Simulation summary

An O atom (bonded to 3 In; 2.27 Å from the defect) at interstitial H (charge +1; as a hydroxyl; nearest metals In at 2.4 Å, In at 2.6 Å, Ga at 2.9 Å, In at 3.0 Å and Ga at 3.1 Å) in amorphous InGaZnO4 was studied in LAK on r2SCAN geometries (remark: such values missed their lab check; a learned potential made the glass), where its ¹⁷O quadrupolar coupling constant C_Q equals 4.03 MHz.
Within DFT-r2SCAN, an O atom (bonded to 1 In, 1 Ga and 2 Zn; 3.69 Å from the defect) at interstitial H (charge +1; as a hydroxyl; nearest metals Ga at 2.5 Å, Zn at 2.6 Å, In at 2.7 Å, Zn at 2.8 Å and In at 3.0 Å) in amorphous In-Ga-Zn oxide (In:Ga:Zn = 2:1:1) (remark: such values missed their lab check; a learned potential made the glass; includes a lasting rearrangement of the glass) is found to have a ¹⁷O quadrupolar coupling constant C_Q of 3.93 MHz and an electric-field-gradient (EFG) asymmetry η of 0.60.
Within DFT-r2SCAN, an O atom (bonded to 1 In, 1 Ga and 1 Zn; 3.89 Å from the defect) at interstitial H (charge +1; as a hydroxyl; nearest metals Zn at 2.3 Å, Zn at 2.5 Å, In at 2.7 Å, Ga at 2.9 Å and Ga at 3.0 Å) in amorphous mixed oxide of indium, gallium and zinc in the atomic proportions 2:2:1 (remark: such values missed their lab check; a learned potential made the glass; includes a lasting rearrangement of the glass) is found to have a ¹⁷O quadrupolar coupling constant C_Q of 3.84 MHz and an electric-field-gradient (EFG) asymmetry η of 0.54.
An O atom (bonded to 2 In and 1 Ga; 3.06 Å from the defect) at an O vacancy holding one H (charge -1; as H on metal; the missing O was bonded to 1 In, 1 Ga and 2 Zn; nearest metals In at 1.9 Å, Ga at 1.9 Å, Zn at 2.4 Å, Zn at 2.4 Å and Zn at 3.4 Å) in amorphous mixed oxide of indium, gallium and zinc in the atomic proportions 2:1:3 was studied in DFT-r2SCAN (remark: such values missed their lab check; a learned potential made the glass; it may ionize in a larger cell; metals trap two of the electrons, and in HSE06 such forms are almost never as stable as charge +1), where its ¹⁷O quadrupolar coupling constant C_Q equals 4.43 MHz and its electric-field-gradient (EFG) asymmetry η equals 0.76.
An O atom (bonded to 3 In and 1 Zn; 3.48 Å from the defect) at an O vacancy holding one H (charge +1; as H on metal; the missing O was bonded to 2 In and 1 Zn; nearest metals In at 2.1 Å, In at 2.1 Å, Zn at 2.2 Å, In at 3.2 Å and Zn at 3.2 Å) in amorphous mixed oxide of indium, gallium and zinc in the atomic proportions 5:1:3 was studied in HSE06 on r2SCAN geometries (remark: such values missed their lab check; a learned potential made the glass), where its ¹⁷O quadrupolar coupling constant C_Q equals -1.09 MHz.
An O atom (bonded to 2 Ga and 1 Zn; 3.28 Å from the defect) at interstitial H (charge +1; as a hydroxyl; nearest metals Ga at 2.5 Å, Ga at 2.5 Å, In at 2.6 Å, Ga at 2.9 Å and Ga at 3.3 Å) in amorphous mixed oxide of indium, gallium and zinc in the atomic proportions 1:2:1 was studied in DFT-r2SCAN (remark: such values missed their lab check; a learned potential made the glass), where its ¹⁷O quadrupolar coupling constant C_Q equals 4.56 MHz and its electric-field-gradient (EFG) asymmetry η equals 0.36.